Calculated properties

## vanadium disulfide (I-4m2)
time-dependent r2SCAN results
main peak of electron energy loss by TDDFT: 22.6 eV

## AlB2 (P6/mmm)
time-dependent r2SCAN results
main peak of electron energy loss by TDDFT: 22.6 eV

## Ru2Ir3 (R-3m)
time-dependent r2SCAN results
main peak of electron energy loss by TDDFT: 33.3 eV

## Ti3MoN4 (Pm-3m)
time-dependent r2SCAN results
main peak of electron energy loss by TDDFT: 25.7 eV

## MoRe3B4 (P-3m1)
time-dependent r2SCAN results
main peak of electron energy loss by TDDFT: 27.0 eV

## 2H-silicon carbide
time-dependent r2SCAN results
main peak of electron energy loss by TDDFT: 22.6 eV

## Mn2CoB2 (Cmmm)
time-dependent r2SCAN results
main peak of electron energy loss by TDDFT: 24.6 eV

## RaBeSiS4 (I222)
time-dependent r2SCAN results
main peak of electron energy loss by TDDFT: 21.4 eV

## zinc-blende BeS (F-43m)
time-dependent LDA results
main peak of electron energy loss by TDDFT: 21.6 eV

## Re4RuAl3 (P4/mmm)
time-dependent r2SCAN results
main peak of electron energy loss by TDDFT: 25.2 eV

## LiSiB3 (R-3m)
time-dependent r2SCAN results
main peak of electron energy loss by TDDFT: 18.9 eV

## Re8OsPt (Pm)
time-dependent r2SCAN results
main peak of electron energy loss by TDDFT: 29.2 eV